{"compound": "shorted metal-ferroelectric-metal structure of Pca2_1 ZrO2(001) with Mo(110) as top and bottom electrodes", "system": "thickness 8 cation planes, bcc Mo matched in-plane to the film, ideal abrupt single-domain model, P measured from the cubic fluorite reference, per outermost cation at the top interface 1/2 O taken out and 1/2 F put in, P directed at the top interface", "method": "LDA on r2SCAN+rVV10 geometries", "remark": "not checked against measurements; includes any change in the interface's reconstruction", "energy change from the stoichiometric interface (relative to O2 and F2 at 0 K, uncorrected) [eV per O replaced]": 0.32}
{"compound": "shorted metal-ferroelectric-metal structure of Pca2_1 ZrO2(001) with W(110) as top and bottom electrodes", "system": "8 cation planes thick, bcc W strained to fit the film, abrupt single-domain model, polarization counted from cubic fluorite, with 1/2 O removed and 1/2 N added for each outermost cation at its top interface, polarized away from the top interface", "method": "PBEsol with a finer k-mesh on r2SCAN+rVV10 geometries", "remark": "not checked against measurements; includes any change in the interface's reconstruction", "energy change from the stoichiometric interface (relative to O2 and N2 at 0 K, uncorrected) [eV per O replaced]": 1.82}